{"compound": "freestanding (112)-oriented tetragonal ZrO2 (P42/nmc) thin film with a thickness of 6 cation layers", "system": "indexed on a 3.6 × 3.6 × 5.2 Å cell, bare, held to its symmetry", "method": "one-shot HSE06 on r2SCAN+rVV10 orbitals and geometries", "remark": "not checked against measurements; keeps its phase only while its symmetry is held; the k-mesh can miss a band edge", "VBM depth below the mean vacuum level of the two faces [eV]": 6.30, "mean electron affinity of the two faces [eV]": 1.19, "calculated band gap (counting any surface states) [eV]": 5.11}
{"compound": "Pbcn Hf0.5Zr0.5O2 (011) slab in vacuum (8 cation layers)", "system": "indexed on a 4.9 × 5.7 × 5.2 Å cell, Hf and Zr in alternate planes, bare", "method": "one-shot HSE06 on r2SCAN+rVV10 orbitals and geometries", "remark": "not checked against measurements; the k-mesh can miss a band edge", "ionization energy (IE) on the side with the higher vacuum energy [eV]": 8.16, "E_vac − E_VBM at the surface with the lower E_vac [eV]": 7.88, "depth of the conduction band minimum below the higher of the two surface vacuum levels [eV]": 2.49, "depth of the conduction band minimum below the lower of the two surface vacuum levels [eV]": 2.21, "calculated band gap (counting any surface states) [eV]": 5.67}
{"compound": "isolated slab with 6 metal-atom layers built from bulk P21/c HfO2 in the (010) orientation", "system": "with 1 H2O taken up on each face per 26 Å² cell", "method": "one-shot HSE06 on r2SCAN+rVV10 orbitals and geometries", "remark": "this method missed its lab check; sensitive to the arrangement of H; the k-mesh can miss a band edge", "ionization energy from the bulk VBM at the surface with the higher vacuum level [eV]": 7.85, "bulk-based ionization potential (IP) of the surface with lower E_vac [eV]": 7.55}